Simulation summary

formula  symmetry  theory  unit-cell edge length a [Å]  c-axis lattice parameter [Å]  ρ [g/cm3]  average distance from each atom to its closest neighbor [Å]  minimum atomic pair distance r_min [Å]
trigonal CuGaOS  P3m1  DFT-PBEsol  3.462  5.709  5.083  2.100  2.053